Calculated properties

Hf2Si2O5N2 (amorphous), one H2O molecule, site of lowest insertion energy in one supercell, nearest atom of the unperturbed glass 2.45 Å from its center, tightest contact H–O 1.98 Å by rev-vdW-DF2 on r²SCAN+rVV10 geometries (remark: not checked against measurements; a learned potential made the glass; for the intact gas, which may also react with the glass) => solution energy (relative to the free gas, negative if bound) -1.12 eV
SiH adsorbed on the Si/Ti termination of Ti5Si3(0001) by r²SCAN+rVV10//rev-vdW-DF2 (remark: the same calculation in rev-vdW-DF2 missed its lab check; run without spin, with rev-vdW-DF2's change with spin added; the program warned about an electronic state) => ΔEf [SiH4(g)/H2(g) reference] -0.85 eV
reaction Mo(CH2CHCH2)Cp(CO)2* → Mo(CH2CHCH2)(CO)2* + (Cp)* on Mo(321) precovered with 6.6 CO per nm², slab area 1.67 × 10⁻¹⁴ cm² per cell by harmonic transition-state theory on optB88-vdW//rev-vdW-DF2 (remark: the same calculation in rev-vdW-DF2 missed its lab check on clean surfaces' barriers; the barrier may be far too high, as the path may not begin at the reactant's lowest pose; the path may rise further; any barrier to entering the layer is left out; only an estimate, as no saddle converged; may be too fast, as any rise to the separated fragments isn't counted) => log10 of the probability of reaction per impinging gas molecule at 300 °C, provided the layer does not block it -1.4
initially bare hexagonal La2O3(0001) surface with 2 F in place of each of 1.7 O per nm², periodic surface cell, 1.20 nm² in area by r²SCAN+rVV10 (remark: from a provisional projection) => average F–La ICOHP of added F bonded to 2 La -3.21 eV, ICOBI bond index of the F–La bonds, averaged over added F with La coordination number 2 0.38
monoclinic hafnium(IV) oxide (space group P2_1/c, #14), Lu-on-Hf substitution, charge +1, spin 1, about C1 symmetry, nucleus: O with 2 Hf at 2.14 to 2.17 Å and 1 Lu at 2.35 Å, with the most spin by DD-PBE0 on HSE06 geometries (remark: a lower, rearranged state exists) => ¹⁷O Fermi contact term -20.6 MHz, electron–nuclear dipolar coupling constant T for ¹⁷O (A∥ = A_iso + 2T) -58.9 MHz, electric quadrupole interaction constant eQV_zz/h of O-17 -14.2 MHz, net unpaired spin inside the atomic Voronoi polyhedron 0.792 electrons
Si0.5Ge0.5(100)-(2×1):Cl surface with one Cl bonded to each dimer atom, one impact of a neutral 50 eV Ar atom, normal incidence, impact parameter 1.58 Å to Cl (1.9 Å above the top) and 1.82 Å to Si (2.5 Å below the top), slab at 0 K, at the instant of peak force on the projectile by RPBE on r²SCAN geometries (remark: not checked against measurements; one trajectory, not a mean) => potential energy with respect to the substrate at rest and the projectile at infinite separation 28.53 eV
Pca2₁ ZrO2 with 6.25% Ga on cation sites, compensated by vacancies on 1.56% of O sites, on a (111) polar-phase template at -1% epitaxial strain, in its own energetically favored orientation, one Zr30Ga2O63 quasirandom configuration by r²SCAN+rVV10 (remark: the best-oriented polar phase is strongly distorted) => mean net Bader charge of Ga 2.00 e, mean net Bader charge of Zr 2.69 e, mean net Bader charge of O -1.34 e
the reactant complex of the gas-phase ligand exchange InH2F + BH3 → InH3 + BH2F, singlet by ωB97X-D3(BJ) => r_B–F (bond formed during the reaction) 3.54 angstrom, Mayer bond order of the B–F bond formed in the reaction 0.00
β-Si3N4(10-10) (bare, then 2 N exchanged for 3 O, 3.0/nm²), recoil ejection of SiO3 from the surface, E_kick = 27.13 eV away from the surface along its normal, on SiO3 as a whole incl. bridging ligands, single run, 1 Si-N and 3 O-Si anchoring bonds, Si 1.04 Å below the topmost atom, 1.32 nm² cell, 0 K by r²SCAN molecular dynamics => kinetic energy of the SiO3 centre-of-mass motion normal to the surface after 66.2 fs 5.75 eV, kinetic energy of the SiO3 centre-of-mass motion normal to the surface after 78.61 fs 4.76 eV, kinetic energy of the SiO3 centre-of-mass motion normal to the surface after 93.87 fs 4.04 eV, kinetic energy of the SiO3 centre-of-mass motion normal to the surface after 110.17 fs 3.87 eV
Cu diffusion along the Σ7(321)[-111] STGB in fcc Ir by r2SCAN (remark: this method missed its lab check) => migration energy of the Cu–vacancy pair on Ir sites along [-111] 1.30 eV, migration energy of the Cu–vacancy pair on Ir sites along [1-45] 1.38 eV, activation energy for migration of the Cu interstitial or interstitialcy along [-111] 2.55 eV, activation energy for migration of the Cu interstitial or interstitialcy along [1-45] 2.91 eV
two-step thermal ALD of Pt on Pt(111), with a PtF6 dose followed by a 1,3-cyclohexadiene dose, doses: 10 Pa for 2 s then 100 Pa for 10 s, with 5 s purges, chd: 1,3-cyclohexadiene by a mean-field microkinetic model on r²SCAN+rVV10//rev-vdW-DF2 (worse than guessing on published processes) (remark: this model missed its lab check; no growth of Pt, with solid C favoured; that may be false, as this functional puts deposition too far uphill) => net Pt deposition per ALD cycle at 200 °C 0.00 atoms/nm², net Pt deposition per ALD cycle at 300 °C 0.00 atoms/nm², net Pt deposition per ALD cycle at 400 °C 0.00 atoms/nm²
wurtzite aluminium nitride, Pt-on-Al substitution, spin-polarized, total moment 3 μB at charge state 0 and 2 μB at charge state -1 by HSE06 => (-1/0) acceptor level above the valence band 2.83 eV, (-1/0) acceptor level below the conduction band 2.76 eV
ZnS (space group F-43m), P on S's site at the perfect screw dislocation, Burgers vector 1/2⟨110⟩, line along ⟨110⟩, core structure: shuffle set, in the middle of a six-membered ring, one defect per 15.2 Å of line by r2SCAN => nearest-neighbour distance of P in the bulk, charge state -1 2.26 angstrom, net charge on the phosphorus atom from Löwdin population analysis, for the bulk defect with total charge -1 -1.49 e
a single Bi adatom at an A step (with a square microfacet) of Re(0001) by transition-state theory on PBEsol with r²SCAN+rVV10's prefactor (remark: the same calculation in r2SCAN+rVV10 missed its lab check on barriers) => k_edge per path for hopping along the step foot (T = 25 °C) 1.8 s⁻¹, k_edge per path for hopping along the step foot (T = 100 °C) 500 s⁻¹, k_edge per path for hopping along the step foot (T = 250 °C) 300000 s⁻¹, k_edge per path for hopping along the step foot (T = 400 °C) 1e+07 s⁻¹
one Sc atom on free-standing monolayer 1T-TiS2 with two S vacancies, one in each face and as close as they can be by RPBE on r²SCAN+rVV10 geometries (remark: not checked against measurements; the empty opening is metastable; assumes that the spin changes freely) => through-plane migration barrier across the sheet from the landing site 1.07 eV
the reaction C2H2* → 2 CH* on Al/Cu-terminated θ-CuAl2(101) by harmonic transition-state theory on optB88-vdW//rev-vdW-DF2 (remark: the same calculation in rev-vdW-DF2 missed its lab check on barriers; the saddle has no imaginary mode on a rigid slab) => log10 k_fwd (s⁻¹) at 200 °C -3.5, log10 k_fwd (s⁻¹) at 300 °C -0.6, log10 k_fwd (s⁻¹) at 400 °C 1.5, log10(k_rev/s⁻¹) at 300 °C, per site at unit coverages 5.4, log10 of the reaction probability per gas-surface collision at 300 °C -0.5